Calculated properties

We ran r2SCAN molecular dynamics on the recoil ejection of NH from the surface of initially bare β-Si3N4(10-10), then modified (added HF: 0.8 per nm²) (kick along the outward normal to the group NH as a whole, which has 2 N-Si bonds to the surface and whose N lies 2.06 Å below the highest atom, 1.32 nm² cell at 0 K, one trajectory after a recoil of 9.198 eV) and found that its mag. moment on the NH (atomic spheres, 91.62 fs) is 1.27 Bohr magnetons.